Computed values

When NaCaTeI (R3m) is calculated with DFT (PBEsol), the static εr is 10.
When K3H2F (Immm) is calculated with HSE06 hybrid DFT, the lowest optical-branch frequency at the BZ center (negative for an imaginary mode) is 90.88 cm-1.